Simulation summary

r2SCAN meta-GGA predicts that a neutral N vacancy in Sc9Ti3N13 (space group R3) (N-rich) has a defect formation enthalpy ΔH$_{f}$ of 2.72 eV.

DFT (PBEsol) predicts that the neutral oxygen vacancy in rhombohedral BiLuO$_{2}$ (space group R-3m) (under oxygen-rich conditions) has a defect formation enthalpy ΔH$_{f}$ of 4.24 eV.

r2SCAN meta-GGA gives a neutral Ga vacancy in Cs4Li4Cu2Ga2Se5S3 (space group P2) (Ga-rich) a defect formation enthalpy ΔH$_{f}$ of 2.54 eV.

r2SCAN meta-GGA predicts that the neutral nitrogen vacancy in cubic N$_{16}$Ta$_{3}$Zr$_{13}$ (space group Pm-3m) (under nitrogen-rich conditions) has a defect formation enthalpy ΔH$_{f}$ of -0.12 eV.

r2SCAN+U gives the neutral vanadium vacancy in orthorhombic O$_{4}$SiV$_{2}$ (space group Pnma) (under vanadium-rich conditions) a defect formation enthalpy ΔH$_{f}$ of 1.25 eV.

r2SCAN+rVV10 predicts that a neutral V vacancy in Mg4VS5 (space group I4/m) (V-rich) has a defect formation enthalpy ΔH$_{f}$ of 2.05 eV.

r2SCAN meta-GGA predicts that the neutral manganese vacancy in tetragonal Ga$_{4}$MnRh$_{3}$ (space group I4/mmm) (under manganese-rich conditions) has a defect formation enthalpy ΔH$_{f}$ of -0.21 eV.

r2SCAN meta-GGA predicts that the neutral nitrogen vacancy in tetragonal MnN$_{3}$Ni$_{8}$Zn$_{3}$ (space group P4/mmm) (under nitrogen-rich conditions) has a defect formation enthalpy ΔH$_{f}$ of 0.61 eV.

r2SCAN+U gives the neutral oxygen vacancy in orthorhombic Mg$_{2}$Ni$_{2}$O$_{9}$Ta$_{2}$ (space group Pbcn) (under oxygen-rich conditions) a defect formation enthalpy ΔH$_{f}$ of 5.55 eV.

r2SCAN+rVV10 predicts that the neutral tellurium vacancy in monoclinic BiKSTe (space group P2$_{1}$/c) (under tellurium-rich conditions) has a defect formation enthalpy ΔH$_{f}$ of 2.10 eV.

HSE06+D3 predicts that the neutral selenium vacancy in rhombohedral DyGeSe$_{3}$ (space group R-3) (under selenium-rich conditions) has a defect formation enthalpy ΔH$_{f}$ of 2.67 eV.

r2SCAN+rVV10 predicts that the neutral tellurium vacancy in tetragonal AgSmTe$_{2}$ (space group P-42$_{1}$m) (under tellurium-rich conditions) has a defect formation enthalpy ΔH$_{f}$ of 3.18 eV.